Calculated properties

rev-vdW-DF2 gives the Sb_Pt defect 4.0 Å beneath the Si-terminated (011) surface of PtSi (crystal axes b, a, c in order of increasing length) (remark: this method missed its lab check on pure metals; metastable, as a structure with a displaced host atom lies lower) a substitution energy (Sb taken from gaseous SbH3 minus 3/2 H2, Pt returned to solid Pt) of 2.67 eV.
RPBE on rescaled rev-vdW-DF2 geometries predicts that one Ga atom filling a single Mo vacancy 5.0 Å beneath the Si-terminated (112) facet of tetragonal-phase MoSi₂ (remark: the same calculation in rev-vdW-DF2 missed its lab check on pure metals) has a substitution energy (Ga taken from gaseous GaH3 minus 3/2 H2, Mo returned to solid Mo) of 2.49 eV.
rev-vdW-DF2 predicts that As in place of one Ru atom 4.3 Å below the Al-terminated RuAl(100) surface (remark: this method missed its lab check on pure metals) has a substitution energy (As taken from gaseous AsH3 minus 3/2 H2, Ru returned to solid Ru) of 0.34 eV.
BEEF-vdW on rescaled rev-vdW-DF2 geometries gives Sn_Pt in Pt(111) (site depth 2.3 Å) (remark: the same calculation in rev-vdW-DF2 missed its lab check on pure metals) a substitution energy (Sn taken from solid α-Sn, Pt returned to solid Pt) of -1.60 eV and a segregation energy (from the like site 4.6 Å deep, negative if this site is favored) of -0.23 eV.
rev-vdW-DF2 predicts that Mo replacing one Ni atom at a depth of 3.8 Å in Ni-terminated δ-Ni₂Si(100) (crystal axes b, a, c in order of increasing length) (remark: this method missed its lab check on pure metals; the clean slab may be magnetic) has a substitution energy (Mo taken from solid Mo, Ni returned to ferromagnetic solid Ni) of 1.39 eV.
RPBE on rescaled rev-vdW-DF2 geometries gives Ge in place of one W atom 3.1 Å below the W(100) surface (remark: the same calculation in rev-vdW-DF2 missed its lab check on pure metals) a substitution energy (Ge taken from solid Ge, W returned to solid W) of 1.09 eV and a segregation energy (from the like site 4.6 Å deep, negative if this site is favored) of -0.46 eV.
rev-vdW-DF2 gives F_Al in CuAl₂(001) (θ phase, Al termination, depth 2.3 Å) (off-site relaxation of F) (remark: this method missed its lab check on pure metals) a substitution energy (F taken from gaseous HF minus ½ H2, Al returned to solid Al) of 0.15 eV and a segregation energy (from the like site 4.7 Å deep, negative if this site is favored) of -0.09 eV.
RPBE on r2SCAN geometries gives molybdenum in place of an tungsten atom in amorphous W₆₄B₂₀N₁₆ (site-averaged) (remark: not checked against measurements; a learned potential made the glass) a substitution energy (against bulk Mo and bulk W) of -0.23 eV.
r2SCAN+rVV10 on rescaled rev-vdW-DF2 geometries predicts that the Ti_Mo defect 0.6 Å beneath the Si-terminated (110) surface of Mo₃Si (remark: the same calculation in rev-vdW-DF2 missed its lab check on pure metals) has a substitution energy (Ti taken from solid Ti, Mo returned to solid Mo) of -1.16 eV and a segregation energy (from the like site 4.1 Å deep, negative if this site is favored) of -0.30 eV.
BEEF-vdW on rescaled rev-vdW-DF2 geometries gives a substitutional Cu atom in the top layer of Nb(110) (remark: the same calculation in rev-vdW-DF2 missed its lab check on pure metals) a substitution energy (Cu taken from solid Cu, Nb returned to solid Nb) of -0.04 eV and a segregation energy (from the like site 4.6 Å deep, negative if this site is favored) of -0.47 eV.
RPBE on rescaled rev-vdW-DF2 geometries gives substitutional Hf at the Si site 4.9 Å below the Ni/Si-terminated NiSi(111) surface (crystal axes b, a, c in order of increasing length) (remark: the same calculation in rev-vdW-DF2 missed its lab check on pure metals) a substitution energy (Hf taken from solid Hf, Si returned to solid Si) of 0.49 eV.
BEEF-vdW on rescaled rev-vdW-DF2 geometries gives As in place of one Co atom 3.8 Å below the Co/Si-terminated CoSi2(110) surface (remark: the same calculation in rev-vdW-DF2 missed its lab check on pure metals) a substitution energy (As taken from gaseous AsH3 minus 3/2 H2, Co returned to ferromagnetic solid Co) of 1.71 eV.